Computed values

compound & space group & functional & result \\
\hline
SrNiPt$_{2}$Ga$_{4}$ & R$\bar{3}$m, no. 166 & r2SCAN meta-GGA & plasma energy ħω_p 5.10 eV; r.m.s. Fermi speed 7.62 ×10⁵ m/s; resistivity–mean free path product (ρλ) 15.7 ×10⁻¹⁶ Ω m²; ħω_p,min 2.50 eV; highest plasma frequency ω$_{p}$ in any direction 6.00 eV; product of bulk resistivity and mean free path (ρ$_{0λ}$) along the optimal axis 11.6 ×10⁻¹⁶ Ω m² \\
TlBe2PuF8 & R-3 & r2SCAN meta-GGA & electron effective mass m$_{n}$* (density of states) 41 m_e; N$_{c}$ at 300 K 6.6e+21 cm⁻³; energy distance to the next-lowest conduction band with the same spin orientation 0.00 eV; opposite-spin CB edge relative to the overall CB minimum 1.58 eV; density of states effective mass of holes 27 m_e; 300 K effective density of valence-band states N$_{V}$ 3.5e+21 cm⁻³ \\
RbK3Np2Te6 & C2/m & r²SCAN+rVV10 shifted to the HSE06 gap & computed optical absorption onset relative to E$_{g}$ 0.15 eV; direct absorption edge (α = 10 μm⁻¹) 1.84 eV; α$_{direct}$ at λ = 589 nm 13 per μm; ideal PCE at 0.5 μm absorber thickness (direct transitions only) 27.6 % \\
C$_{2}$H$_{3}$N$_{3}$O$_{4}$SZn & P$\bar{1}$, no. 2 & r²SCAN+rVV10 & elastic constant C$_{45}$ -1.2 GPa; elastic constant C$_{46}$ 3.7 GPa; elastic constant C$_{56}$ 3.9 GPa \\
BaAuGa$_{2}$Sn & I4mm, no. 107 & r2SCAN meta-GGA & elastic constant C$_{11}$ 81.8 GPa; elastic constant C$_{12}$ 46.6 GPa; elastic constant C$_{13}$ 45.5 GPa; elastic constant C$_{33}$ 80.6 GPa; elastic constant C$_{44}$ 28.1 GPa; elastic constant C$_{66}$ 26.4 GPa \\
V4SnGeN2 & P-6m2 & r2SCAN meta-GGA & shortest V–N bond length 2.03 angstrom; shortest V–Ge bond length 2.67 angstrom; shortest V–Sn bond length 2.87 angstrom \\
GeIrS & P2$_{1}$/c, no. 14 & r2SCAN meta-GGA & number of 3p electrons per sulfur atom in filled states 4.4; occupied S 3p band centre relative to the VBM -4.43 eV \\
Pd6Au2Si & Amm2 & r2SCAN meta-GGA & optical reflectivity R at 450 nm 55 %; optical reflectivity R at 550 nm 58 %; optical reflectivity R at 633 nm 62 %; optical reflectivity R at 650 nm 62 % \\